Calculated properties

| Crystal | Symmetry | Method | Result |
|---|---|---|---|
| CsVAs2O7 | C2 | vdW-DF-cx | maximum local spin moment 1.802 μ_B |
| O3-NaScO2 | - | TPSS | median optical excitation energy 8.140 eV |